PtAg6Au5 (Immm) by DFT-r2SCAN -> DOS at E$_{F}$ with SOC 0.24 per eV per atom